First-principles data

Q: What does r²SCAN+rVV10 give for Rb$_3$SnBiH$_2$ in R3m?
A: The ΔE$_f$ is -0.30 eV per atom.

Task: estimate the r²SCAN result for KNi$_3$PbS$_2$ in R$\bar{3}$m.
Answer: ΔE$_f$ -0.51 eV per atom

Task: estimate the vdW-DF-cx result for PbTa$_2$S$_4$ in R$\bar{3}$m.
Answer: ΔE$_f$ -1.03 eV per atom

Q: What does r²SCAN+rVV10 give for BaPt$_2$ in P6/mmm?
A: The ΔE$_f$ is -0.79 eV per atom.

Task: estimate the r²SCAN+D3 result for BaIrN in P4/mmm.
Answer: ΔE$_f$ -0.71 eV per atom

Q: What does r²SCAN+D4 give for montroydite (mercury oxide)?
A: The ΔE$_f$ is -0.43 eV per atom.
In the lab, HgO (Pnma) shows a formation enthalpy of -21.71 kcal/mol (montroydite, red form).

Task: estimate the r²SCAN+rVV10 result for LiZnVS4 in I-4.
Answer: ΔE$_f$ -0.95 eV per atom

Task: estimate the r²SCAN+rVV10 result for thorium monoselenide in Pm$\bar{3}$m.
Answer: ΔE$_f$ -1.59 eV per atom